compound	space group	theory	net magnetic moment μ [μB/atom]
YGa3O6	Pbca	r2SCAN	0.00
Bi2PdB8N8	R-3m, rhombohedral	vdW-DF3-opt2	0.00